DFT results

Within DFT (r2SCAN), GaCoVLi in F4̄3m is found to have an electrons per atom (filled shells, V 3d) of 4.0, a band centre from the valence band top (filled shells, V 3d) of -1.56 eV, an electrons per atom (filled shells, Co 3d) of 7.9, a band centre from the valence band top (filled shells, Co 3d) of -1.80 eV, an electrons per atom (filled shells, Ga 4s) of 1.2 and a band centre from the valence band top (filled shells, Ga 4s) of -7.07 eV.
SrGa3Ge in I4mm was studied in DFT (r2SCAN), where its electrons per atom (filled shells, Ga 4s) equals 1.2, its band centre from the Fermi level (filled shells, Ga 4s) equals -6.59 eV, its electrons per atom (filled shells, Ga 4p) equals 2.2, its band centre from the Fermi level (filled shells, Ga 4p) equals -3.85 eV, its electrons per atom (filled shells, Ge 4s) equals 1.3 and its band centre from the Fermi level (filled shells, Ge 4s) equals -9.07 eV.
Within DFT (r2SCAN), Al₈Ir₂W in Immm is found to have an electrons per atom (filled shells, W 5d) of 5.5, a band centre from the Fermi level (filled shells, W 5d) of -2.75 eV, an electrons per atom (filled shells, Ir 5d) of 8.2, a band centre from the Fermi level (filled shells, Ir 5d) of -3.89 eV, an electrons per atom (filled shells, Al 3p) of 2.1 and a band centre from the Fermi level (filled shells, Al 3p) of -4.73 eV.
Within DFT (r2SCAN), AgPt₂Mg₈ in C2/m is found to have an electrons per atom (filled shells, Pt 5d) of 9.6, a band centre from the Fermi level (filled shells, Pt 5d) of -3.54 eV, an electrons per atom (filled shells, Ag 4d) of 9.9 and a band centre from the Fermi level (filled shells, Ag 4d) of -5.15 eV.
MgBa₂AsP in Cmc2₁ was studied in r²SCAN+rVV10, where its electrons per atom (filled shells, Ba 5p) equals 6.0, its band centre from the valence band top (filled shells, Ba 5p) equals -13.05 eV, its electrons per atom (filled shells, As 4s) equals 1.8, its band centre from the valence band top (filled shells, As 4s) equals -9.18 eV, its electrons per atom (filled shells, As 4p) equals 5.0 and its band centre from the valence band top (filled shells, As 4p) equals -1.18 eV.
LaYMn4Ge4 in P4/mmm was studied in DFT (r2SCAN), where its electrons per atom (filled shells, Mn 3d) equals 5.6, its band centre from the Fermi level (filled shells, Mn 3d) equals -3.21 eV, its electrons per atom (filled shells, Ge 4s) equals 1.4, its band centre from the Fermi level (filled shells, Ge 4s) equals -9.22 eV, its electrons per atom (filled shells, Ge 4p) equals 3.3 and its band centre from the Fermi level (filled shells, Ge 4p) equals -3.19 eV.
Al₄GaZn₂ in R3̄m was studied in DFT (r2SCAN), where its electrons per atom (filled shells, Al 3p) equals 2.3 and its band centre from the Fermi level (filled shells, Al 3p) equals -4.62 eV.
Dy4Bi2S9 in Pnma was studied in DFT (r2SCAN), where its electrons per atom (filled shells, Dy 5d) equals 1.8, its electrons per atom (filled shells, Bi 6s) equals 2.0, its band centre from the valence band top (filled shells, Bi 6s) equals -10.09 eV, its electrons per atom (filled shells, Bi 6p) equals 2.1, its electrons per atom (filled shells, S 3p) equals 4.7 and its band centre from the valence band top (filled shells, S 3p) equals -2.42 eV.
Within DFT (r2SCAN), Ga₆Co₆Sc in Immm is found to have an electrons per atom (filled shells, Ga 4p) of 2.4 and a band centre from the Fermi level (filled shells, Ga 4p) of -3.92 eV.
C₁₅H₁₂Br₂O₃ in P1̄ was studied in r²SCAN+rVV10, where its electrons per atom (filled shells, Br 4p) equals 5.0 and its band centre from the valence band top (filled shells, Br 4p) equals -2.41 eV.
Within r²SCAN+rVV10, Sn₂AgSb₂ in C2/m is found to have an electrons per atom (filled shells, Ag 4d) of 9.8, a band centre from the Fermi level (filled shells, Ag 4d) of -4.81 eV, an electrons per atom (filled shells, Sn 5s) of 1.6, a band centre from the Fermi level (filled shells, Sn 5s) of -6.80 eV, an electrons per atom (filled shells, Sn 5p) of 2.4 and a band centre from the Fermi level (filled shells, Sn 5p) of -3.34 eV.
MgY₂ in P4/mmm was studied in DFT (r2SCAN), where its electrons per atom (filled shells, Y 4d) equals 2.2 and its band centre from the Fermi level (filled shells, Y 4d) equals -0.95 eV.